- amorphous oxide with a metal composition of In:Ga:Zn = 3:1:1, O atom (neighbours Ga at 1.95 Å (which has 5 O), In at 2.12 Å (6 O), In at 2.18 Å (6 O), In at 2.18 Å (6 O)), melt-quench model no. 3, without defects: HSE06 ΔSCF on r2SCAN geometries (remark: not checked against measurements; a learned potential made the glass) core-level O 1s binding-energy shift (relative to its element's mean in the defect-free film) -0.06 eV
- the gas-phase dissociative electron attachment e⁻ + SbH2(NHMe) → SbH2⁻ + NHMe: PBE0-D3(BJ)//ωB97X-D3(BJ) (remark: not checked against measurements) thermochemical threshold energy at 0 K 0.91 eV
- amorphous InGaZnO4 of low density (5.53 g/cm³), Zn atom (bonded to 4 O; 2.68 Å from the defect) at interstitial H (charge -1; as a hydroxyl; nearest metals Zn at 2.4 Å, Zn at 2.5 Å, Zn at 2.7 Å, In at 3.2 Å and Ga at 3.3 Å): r2SCAN (remark: not checked against measurements; a learned potential made the glass; it may ionize in a larger cell; metals trap two of the electrons, and in HSE06 such forms are almost never as stable as charge +1; includes a lasting rearrangement of the glass; without the cell's charged background, about 0.2 eV higher per unit of positive charge; with the core hole its sign may differ) initial-state Zn 1s binding-energy shift (relative to its element's mean in the defect-free film) 0.04 eV, initial-state Zn 1s binding-energy shift (relative to the same atom without the defect) -0.22 eV
- amorphous oxide with a metal composition of In:Ga:Zn = 4:2:3, metal atom (of those within 4 Å) whose 1s level changes most at interstitial H (charge +1): LAK on r2SCAN geometries (remark: such values missed their lab check; a learned potential made the glass; some sites include a lasting rearrangement of the glass) size of the quadrupole coupling C_Q of ⁶⁷Zn (mean over 11 sites where that is Zn) 23.6 MHz, size of the quadrupole coupling C_Q of ⁶⁷Zn (lowest of 11 sites where that is Zn) 10.9 MHz, size of the quadrupole coupling C_Q of ⁶⁷Zn (highest of 11 sites where that is Zn) 41.8 MHz, scatter (1σ) of the size of the quadrupole coupling C_Q of ⁶⁷Zn (over 11 sites where that is Zn) 9.9 MHz
- gas-phase reaction CH3C(O)CHO → CH3CO + HCO: a collision-limit estimate on r2SCAN-D4//PBE0-D3(BJ) with Lindemann falloff (remark: not checked against measurements) log10 of an upper bound on the rate constant in s⁻¹ (300 °C, in 100 Pa of N2) -7.8
- amorphous Ga-Zn mixed oxide with a molar Ga-to-Zn ratio of 5:1, metal with a share of the trapped electrons at an O vacancy holding one H (charge -1; with two electrons trapped on metals): r2SCAN ΔSCF (remark: not checked against measurements; a learned potential made the glass; without the cell's charged background, about 0.2 eV higher per unit of positive charge; most sites are probably less stable than at charge +1) core-level Ga 2p binding-energy shift (relative to its element's mean in the defect-free film, mean over 12 sites where that is Ga) -0.63 eV, core-level Ga 2p binding-energy shift (relative to its element's mean in the defect-free film, lowest of 12 sites where that is Ga) -0.93 eV, core-level Ga 2p binding-energy shift (relative to its element's mean in the defect-free film, highest of 12 sites where that is Ga) -0.31 eV, core-level Ga 2p binding-energy shift (relative to its element's mean in the defect-free film, mean over the 6 sites where it's bonded to 3 O) -0.65 eV, core-level Ga 2p binding-energy shift (relative to its element's mean in the defect-free film, mean over the 4 sites where it's bonded to 3 O and 1 H) -0.52 eV
- gas-phase dissociation Se(OH)(OEt)⁻ → Se(OH) + OEt⁻: ωB97M-V//ωB97X-D3(BJ) (remark: not checked against measurements) dissociation energy at 0 K 1.52 eV
- N(CH3)2* on Si-terminated C54-TiSi2(111) precovered with 17.6 Si*/nm², 1.36 nm² of surface per periodic cell: RPBE//rev-vdW-DF2 (remark: the same calculation in rev-vdW-DF2 missed its lab check on clean surfaces; the surface itself rearranges; the layer rearranges into a lower form than its reference; the layer has a lower arrangement that the search missed; the search may have missed a lower arrangement of the layer) formation energy (against CH4(g), NH3(g) and H2(g)) 1.68 eV, change in adsorption energy from the clean surface (positive if weaker) -0.43 eV
- NO adsorbed on bare cubic TaN(100), distorted, coverage 0.65 per nm², intact: RPBE (remark: the thin slab distorts; the surface is metastable, as it has a lower form; a bond of the surface opens) shortest bond from adsorbate N to surface Ta 1.84 Å
- isolated neutral Cd–Ba atom pair, most stable electronic state found, E = 0 for the dissociated atoms: scalar-relativistic r2SCAN (remark: not checked against measurements) interaction energy (2.4 Å apart) 2.070 eV, interaction energy (2.6 Å apart) 1.113 eV, interaction energy (2.8 Å apart) 0.491 eV, interaction energy (3 Å apart) 0.172 eV, interaction energy (3.25 Å apart) 0.023 eV, interaction energy (3.5 Å apart) -0.094 eV
- reaction of the F⁻ ion with SiH(SiH3)2-H (a cluster model of Si) in water that breaks the Si-H bond, with 3 extra explicit water molecules and 1 M etchant, via an associative route: ωB97M-V/SMD//B3LYP-D4 (remark: this method missed its lab check; the change with temperature is unreliable) Gibbs energy barrier at 80 °C (largest rise from the reactants or any minimum reached first) 127.2 kJ/mol, log10 of the Eyring rate per bond in s⁻¹ (80 °C, 1 mol/L of etchant) -5.9
- amorphous oxide with a metal composition of In:Ga:Zn = 5:1:3, In atom (bonded to 6 O at 2.12 to 2.38 Å), melt-quench model no. 3, without defects: r2SCAN (remark: such values missed their lab check, which had only other elements; a learned potential made the glass) quadrupole coupling C_Q of ¹¹⁵In -173 MHz, field-gradient asymmetry η 0.52
- zinc blende GaN co-doped with 33.3% Mg and 16.7% Ta on the cation sites, fully relaxed, single Ga24Mg16Ta8N48 SQS: LDA (remark: not checked against measurements) lattice constant a 4.583 Å
- bare monoclinic HfO2(001), surface Hf atom (bonded to 5 O, and to Cl of the adsorbate; 0.8 Å below the adsorbate-free surface's top heavy atom; Hf-O 1.98 to 2.53 Å, Hf-adsorbate Cl 2.57 Å) beside reacted BCl3 (split into BCl2 (on Hf and O) and Cl (on Hf)), coverage 0.95 per nm²: r2SCAN ΔSCF on r2SCAN+rVV10 geometries (remark: its lab check passed, but had no case like this; the surface is metastable, as it has a lower form; other products may be lower; less sure for a transition metal in a compound) core-level Hf 4f7/2 binding-energy shift (relative to the substrate's own line) -0.12 eV, initial-state part of the Hf 4f7/2 shift (relative to the substrate's own line) -0.28 eV, final-state (screening) part of the Hf 4f7/2 shift (relative to the substrate's own line) 0.16 eV
- bare Mo(110), MoCl5 adsorbed on a full inhibitor layer of CF3COOH (bound by CF3COOH → C2OF3* + O* + ½ H2; 3.9 per nm²), less one molecule per cell,, 1.54 nm² cell: optB88-vdW//r2SCAN+rVV10 (remark: not checked against measurements; the inhibitors move aside, over an unknown barrier) molecular adsorption energy (negative if bound) -1.78 eV
- ferroelectric LiNbO3 (R3c), interstitial Ta: DD-RSH-CAM (remark: a lower state may be missing; spin-orbit coupling matters here, and is left out; less sure for a partly filled d or f shell; an unsure finite-size correction; the guest may have taken a host atom's site; this method missed its lab check) transition level above valence band (+5/+4) 4.81 eV, transition level below conduction band (+5/+4) 1.49 eV